Simulation summary

indium gallium oxide (amorphous, 3 In per 1 Ga), O atom (bonded to 4 In at 2.15 to 2.19 Å), undefected host, quenched structure no. 6 by HSE06 on r²SCAN geometries (remark: such values missed their lab check; a learned potential made the glass) -> ¹⁷O quadrupolar coupling constant C_Q -2.32 MHz
gallium zinc oxide (amorphous, 1 Ga per 1 Zn), O atom (bonded to 1 Ga and 3 Zn; 3.76 Å from the defect) at interstitial H (charge -1; as H on metal; nearest metals Zn at 1.7 Å, Zn at 1.7 Å, Ga at 3.1 Å, Ga at 3.2 Å and Ga at 3.4 Å) by r2SCAN (remark: such values missed their lab check; a learned potential made the glass; usually not the lowest form at this charge) -> ¹⁷O quadrupolar coupling constant C_Q -2.56 MHz, quadrupolar asymmetry 0.65
a-InGaZnO (In:Ga:Zn = 2:1:3), O atom (bonded to 1 In and 2 Ga; 1.85 Å from the defect) at an O vacancy (charge +2; the missing O was bonded to 2 Ga and 1 Zn; nearest metals Ga at 1.4 Å, Zn at 2.2 Å, Ga at 2.5 Å, Zn at 2.7 Å and Zn at 2.8 Å) by LAK on r²SCAN geometries (remark: such values missed their lab check; a learned potential made the glass; includes a lasting rearrangement of the glass) -> ¹⁷O quadrupolar coupling constant C_Q 4.75 MHz
amorphous In-Ga-Zn oxide (In:Ga:Zn = 1:2:1), O atom (bonded to 3 Ga; to 2 Ga without the defect; 3.86 Å from the defect) at interstitial H (charge -1; as H on metal; nearest metals Ga at 1.7 Å, In at 2.1 Å, Zn at 3.5 Å, Ga at 3.6 Å and Ga at 3.8 Å) by HSE06 on r²SCAN geometries (remark: such values missed their lab check; a learned potential made the glass; usually not the lowest form at this charge; includes a lasting rearrangement of the glass) -> ¹⁷O quadrupolar coupling constant C_Q 5.77 MHz
a-InGaZnO (In:Ga:Zn = 10:1:1), O atom (bonded to 3 In; 3.01 Å from the defect) at interstitial H (charge -1; as a hydroxyl; nearest metals In at 2.7 Å, In at 2.8 Å, In at 2.8 Å, In at 3.0 Å and In at 3.0 Å) by LAK on r²SCAN geometries (remark: such values missed their lab check; a learned potential made the glass; metals trap two of the electrons, and in HSE06 such forms are almost never as stable as charge +1; includes a lasting rearrangement of the glass) -> ¹⁷O quadrupolar coupling constant C_Q 4.45 MHz
amorphous Ga-Zn oxide (Ga:Zn = 1:5), O atom (neighbours Ga at 1.88 Å (which has 4 O), Zn at 1.97 Å (4 O), Zn at 2.01 Å (3 O), Zn at 2.03 Å (4 O); 3.19 Å from the defect) at an O vacancy (charge +2; the missing O was bonded to 2 Ga and 1 Zn; nearest metals Zn at 2.3 Å, Ga at 2.9 Å, Ga at 2.9 Å, Zn at 3.0 Å and Zn at 3.2 Å) by HSE06 on r²SCAN geometries (remark: such values missed their lab check; a learned potential made the glass; includes a lasting rearrangement of the glass) -> ¹⁷O quadrupolar coupling constant C_Q 1.58 MHz, quadrupolar asymmetry 0.47
indium zinc oxide (amorphous, 5 In per 1 Zn), O atom (bonded to 3 In; 3.61 Å from the defect) at interstitial H (charge -1; as H on metal; nearest metals In at 1.7 Å, In at 2.5 Å, In at 3.1 Å, In at 3.3 Å and In at 3.4 Å) by r2SCAN (remark: such values missed their lab check; a learned potential made the glass; usually not the lowest form at this charge; includes a lasting rearrangement of the glass; the sign means little, as η is near 1) -> ¹⁷O quadrupolar coupling constant C_Q 2.98 MHz, quadrupolar asymmetry 0.92
indium zinc oxide (amorphous, 1 In per 3 Zn), O atom (bonded to 4 Zn; to 1 In and 3 Zn without the defect; 3.93 Å from the defect) at an O vacancy holding one H (charge -1; as H on metal; the missing O was bonded to 2 In and 2 Zn; nearest metals Zn at 2.1 Å, In at 2.2 Å, In at 2.3 Å, Zn at 2.8 Å and Zn at 3.0 Å) by r2SCAN (remark: such values missed their lab check; a learned potential made the glass; it may ionize in a larger cell; metals trap two of the electrons, and in HSE06 such forms are almost never as stable as charge +1) -> ¹⁷O quadrupolar coupling constant C_Q -2.47 MHz, quadrupolar asymmetry 0.68
a-InGaZnO (In:Ga:Zn = 4:1:1), O atom (neighbours In at 2.11 Å (which has 5 O), In at 2.21 Å (6 O), In at 2.36 Å (6 O), In at 2.45 Å (4 O); 3.62 Å from the defect) at an O vacancy holding one H (charge -1; as H on metal; the missing O was bonded to 1 In and 2 Ga; nearest metals Ga at 1.6 Å, In at 1.7 Å, Ga at 2.1 Å, In at 3.5 Å and In at 3.6 Å) by LAK on r²SCAN geometries (remark: such values missed their lab check; a learned potential made the glass; it may ionize in a larger cell; metals trap two of the electrons, and in HSE06 such forms are almost never as stable as charge +1) -> ¹⁷O quadrupolar coupling constant C_Q -1.59 MHz, quadrupolar asymmetry 0.58
indium gallium oxide (amorphous, 1 In per 2 Ga), O atom (bonded to 1 In and 2 Ga; 3.28 Å from the defect) at interstitial H (charge +1; as a hydroxyl; nearest metals Ga at 2.5 Å, In at 2.6 Å, Ga at 2.7 Å, Ga at 2.8 Å and In at 3.2 Å) by HSE06 on r²SCAN geometries (remark: such values missed their lab check; a learned potential made the glass) -> ¹⁷O quadrupolar coupling constant C_Q 5.55 MHz
a-InGaZnO (In:Ga:Zn = 1:1:4), O atom (bonded to 1 Ga and 3 Zn at 1.87 to 2.07 Å), undefected host, quenched structure no. 6 by HSE06 on r²SCAN geometries (remark: such values missed their lab check; a learned potential made the glass) -> ¹⁷O quadrupolar coupling constant C_Q -2.81 MHz
indium gallium oxide (amorphous, 2 In per 1 Ga), O atom (of a hydroxyl; neighbours Ga at 1.89 Å (which has 4 O), In at 2.33 Å (6 O), In at 2.35 Å (6 O); H at 1.003 Å; 1.0 Å from the defect) at interstitial H (charge +1; as a hydroxyl; nearest metals Ga at 2.3 Å, In at 2.4 Å, Ga at 2.6 Å, In at 3.0 Å and In at 3.4 Å) by LAK on r²SCAN geometries (remark: such values missed their lab check; a learned potential made the glass; the sign means little, as η is near 1) -> ¹⁷O quadrupolar coupling constant C_Q -4.74 MHz, quadrupolar asymmetry 0.80
gallium zinc oxide (amorphous, 2 Ga per 1 Zn), O atom (bonded to 2 Ga; 3.78 Å from the defect) at an O vacancy holding one H (charge +1; as H on metal; the missing O was bonded to 2 Ga and 1 Zn; nearest metals Ga at 1.6 Å, Zn at 2.4 Å, Ga at 2.4 Å, Ga at 3.1 Å and Ga at 3.1 Å) by HSE06 on r²SCAN geometries (remark: such values missed their lab check; a learned potential made the glass) -> ¹⁷O quadrupolar coupling constant C_Q -5.86 MHz
a-InGaZnO (In:Ga:Zn = 3:1:1), O atom (bonded to 4 In; to 3 In without the defect; 3.84 Å from the defect) at interstitial H (charge -1; as a hydroxyl; nearest metals Zn at 2.3 Å, In at 2.4 Å, In at 2.5 Å, In at 3.0 Å and In at 3.2 Å) by HSE06 on r²SCAN geometries (remark: such values missed their lab check; a learned potential made the glass; it may ionize in a larger cell; metals trap two of the electrons, and in HSE06 such forms are almost never as stable as charge +1) -> ¹⁷O quadrupolar coupling constant C_Q 3.07 MHz
a-InGaZnO (In:Ga:Zn = 1:4:1), O atom (bonded to 1 In, 1 Ga and 1 Zn; 3.89 Å from the defect) at an O vacancy holding one H (charge -1; as H on metal; the missing O was bonded to 1 In, 1 Ga and 2 Zn; nearest metals Zn at 1.9 Å, Zn at 2.0 Å, Ga at 2.2 Å, In at 2.2 Å and Ga at 3.4 Å) by LAK on r²SCAN geometries (remark: such values missed their lab check; a learned potential made the glass; metals trap two of the electrons, and in HSE06 such forms are almost never as stable as charge +1; includes a lasting rearrangement of the glass) -> ¹⁷O quadrupolar coupling constant C_Q 5.18 MHz
amorphous In-Zn oxide (In:Zn = 2:1), O atom (bonded to 4 In and 1 Zn; 3.18 Å from the defect) at an O vacancy with one H 2.8 Å away (charge -1; as H on metal; the missing O was bonded to 3 In; the metals nearest to the vacant site are In at 1.4 Å, Zn at 2.0 Å, Zn at 2.4 Å, In at 2.5 Å and Zn at 3.2 Å) by HSE06 on r²SCAN geometries (remark: such values missed their lab check; a learned potential made the glass; the structure isn't a minimum in HSE06; it may ionize in a larger cell; metals trap two of the electrons, and in HSE06 such forms are almost never as stable as charge +1) -> ¹⁷O quadrupolar coupling constant C_Q -1.69 MHz
a-InGaZnO (In:Ga:Zn = 2:3:1), O atom (bonded to 2 Ga and 1 Zn; 3.56 Å from the defect) at an O vacancy holding one H (charge +1; as H on metal; the missing O was bonded to 2 Ga and 1 Zn; nearest metals Ga at 1.7 Å, Zn at 2.2 Å, Ga at 2.2 Å, Zn at 2.8 Å and Ga at 3.2 Å) by HSE06 on r²SCAN geometries (remark: such values missed their lab check; a learned potential made the glass; includes a lasting rearrangement of the glass) -> ¹⁷O quadrupolar coupling constant C_Q 5.53 MHz
a-InGaZnO (In:Ga:Zn = 1:1:2), O atom (bonded to 1 In, 1 Ga and 1 Zn; 3.81 Å from the defect) at interstitial H (charge -1; as a hydroxyl; nearest metals Zn at 2.4 Å, Zn at 2.5 Å, Zn at 2.5 Å, Ga at 2.5 Å and Zn at 2.9 Å) by HSE06 on r²SCAN geometries (remark: such values missed their lab check; a learned potential made the glass; it may ionize in a larger cell; metals trap two of the electrons, and in HSE06 such forms are almost never as stable as charge +1) -> ¹⁷O quadrupolar coupling constant C_Q 4.54 MHz
a-InGaZnO (In:Ga:Zn = 5:1:3), O atom (bonded to 2 In and 1 Ga; 3.18 Å from the defect) at an O vacancy with one H 2.5 Å away (charge -1; as H on metal; the missing O was bonded to 3 In and 1 Zn; the metals nearest to the vacant site are In at 1.6 Å, In at 1.8 Å, Zn at 2.7 Å, In at 2.7 Å and In at 3.3 Å) by LAK on r²SCAN geometries (remark: such values missed their lab check; a learned potential made the glass; metals trap two of the electrons, and in HSE06 such forms are almost never as stable as charge +1) -> ¹⁷O quadrupolar coupling constant C_Q 3.35 MHz
amorphous In-Zn oxide (In:Zn = 1:5), O atom (bonded to 4 Zn; 3.84 Å from the defect) at an O vacancy holding one H (charge +1; as H on metal; the missing O was bonded to 2 In and 2 Zn; nearest metals Zn at 2.0 Å, In at 2.2 Å, Zn at 2.3 Å, In at 2.4 Å and In at 2.8 Å) by r2SCAN (remark: such values missed their lab check; a learned potential made the glass) -> ¹⁷O quadrupolar coupling constant C_Q 2.14 MHz, quadrupolar asymmetry 0.83
a-InGaZnO (In:Ga:Zn = 1:3:2), O atom (bonded to 2 Ga and 1 Zn; 3.36 Å from the defect) at an O vacancy (charge 0; the missing O was bonded to 1 In, 2 Ga and 1 Zn; nearest metals In at 1.6 Å, Ga at 2.0 Å, Zn at 2.1 Å, Ga at 2.2 Å and Zn at 3.6 Å) by r2SCAN (remark: such values missed their lab check; a learned potential made the glass) -> ¹⁷O quadrupolar coupling constant C_Q 3.66 MHz, quadrupolar asymmetry 0.36
amorphous In-Ga-Zn oxide (In:Ga:Zn = 3:2:1), O atom (bonded to 2 In, 1 Ga and 1 Zn at 1.83 to 2.23 Å), defect-free, quenched sample 7 by HSE06 on r²SCAN geometries (remark: such values missed their lab check; a learned potential made the glass; the sign means little, as η is near 1) -> ¹⁷O quadrupolar coupling constant C_Q -2.26 MHz
amorphous-phase In₂O₃, O atom (bonded to 4 In at 2.12 to 2.24 Å), undefected host, quenched structure no. 6 by HSE06 on r²SCAN geometries (remark: such values missed their lab check; a learned potential made the glass; the sign means little, as η is near 1) -> ¹⁷O quadrupolar coupling constant C_Q 2.45 MHz
amorphous In-Ga-Zn oxide (In:Ga:Zn = 5:1:6), O atom (bonded to 2 In and 1 Ga at 1.85 to 2.17 Å), defect-free, quenched sample 6 by r2SCAN (remark: such values missed their lab check; a learned potential made the glass) -> ¹⁷O quadrupolar coupling constant C_Q 3.28 MHz, quadrupolar asymmetry 0.05
gallium zinc oxide (amorphous, 5 Ga per 1 Zn), O atom (bonded to 3 Ga; 2.64 Å from the defect) at an O vacancy (charge +2; the missing O was bonded to 3 Ga; nearest metals Ga at 2.1 Å, Ga at 2.6 Å, Ga at 2.7 Å, Ga at 2.9 Å and Ga at 3.8 Å) by r2SCAN (remark: such values missed their lab check; a learned potential made the glass; includes a lasting rearrangement of the glass) -> ¹⁷O quadrupolar coupling constant C_Q 5.04 MHz, quadrupolar asymmetry 0.44
amorphous In-Zn oxide (In:Zn = 1:2), O atom (of a hydroxyl; neighbours Zn at 1.96 Å (which has 5 O), Zn at 2.02 Å (4 O), Zn at 2.03 Å (4 O); H at 0.968 Å; 0.97 Å from the defect) at interstitial H (charge +1; as a hydroxyl; nearest metals Zn at 2.5 Å, Zn at 2.6 Å, Zn at 2.6 Å, Zn at 2.7 Å and Zn at 2.9 Å) by HSE06 on r²SCAN geometries (remark: such values missed their lab check; a learned potential made the glass) -> ¹⁷O quadrupolar coupling constant C_Q -7.22 MHz, quadrupolar asymmetry 0.21
amorphous In-Ga-Zn oxide (In:Ga:Zn = 1:3:6), O atom (bonded to 2 In and 2 Zn; 3.38 Å from the defect) at an O vacancy (charge +2; the missing O was bonded to 1 Ga and 3 Zn; nearest metals Zn at 2.0 Å, Zn at 2.0 Å, Ga at 2.2 Å, Zn at 2.8 Å and Ga at 3.0 Å) by HSE06 on r²SCAN geometries (remark: such values missed their lab check; a learned potential made the glass; includes a lasting rearrangement of the glass) -> ¹⁷O quadrupolar coupling constant C_Q 1.38 MHz
indium gallium oxide (amorphous, 1 In per 5 Ga), O atom (bonded to 3 Ga at 1.84 to 2.02 Å), undefected host, quenched structure no. 3 by HSE06 on r²SCAN geometries (remark: such values missed their lab check; a learned potential made the glass) -> ¹⁷O quadrupolar coupling constant C_Q 4.04 MHz
amorphous Ga-Zn oxide (Ga:Zn = 1:2), O atom (bonded to 1 Ga and 2 Zn; 3.28 Å from the defect) at an O vacancy holding one H (charge -1; as H on metal; the missing O was bonded to 3 Ga; nearest metals Ga at 1.5 Å, Ga at 1.9 Å, Ga at 2.0 Å, Zn at 2.5 Å and Zn at 3.4 Å) by LAK on r²SCAN geometries (remark: such values missed their lab check; a learned potential made the glass; it may ionize in a larger cell; metals trap two of the electrons, and in HSE06 such forms are almost never as stable as charge +1) -> ¹⁷O quadrupolar coupling constant C_Q 5.20 MHz
amorphous In-Ga-Zn oxide (In:Ga:Zn = 2:1:2), O atom (bonded to 2 In and 1 Ga; 3.50 Å from the defect) at an O vacancy (charge 0; the missing O was bonded to 1 In, 1 Ga and 1 Zn; nearest metals Ga at 1.6 Å, In at 1.6 Å, Zn at 2.0 Å, In at 3.3 Å and Zn at 3.4 Å) by LAK on r²SCAN geometries (remark: such values missed their lab check; a learned potential made the glass) -> ¹⁷O quadrupolar coupling constant C_Q 4.31 MHz
amorphous-phase Ga₂O₃, O atom (bonded to 3 Ga at 1.85 to 1.92 Å), undefected host, quenched structure no. 5 by r2SCAN (remark: such values missed their lab check; a learned potential made the glass) -> ¹⁷O quadrupolar coupling constant C_Q 5.73 MHz, quadrupolar asymmetry 0.60
low-density non-crystalline InGaZnO₄ (mass density 5.53 g/cm³), O atom (of a hydroxyl; neighbours Ga at 2.01 Å (which has 5 O), Zn at 2.02 Å (5 O), Ga at 2.21 Å (5 O); H at 0.976 Å; 0.98 Å from the defect) at two interstitial H from a split H2 (charge 0; as one H on metal and a hydroxyl; the metals nearest to either H are Zn at 1.6 Å, Ga at 2.4 Å, Zn at 2.5 Å, Ga at 2.6 Å and Zn at 2.7 Å) by r2SCAN (remark: such values missed their lab check; a learned potential made the glass) -> ¹⁷O quadrupolar coupling constant C_Q -5.23 MHz, quadrupolar asymmetry 0.58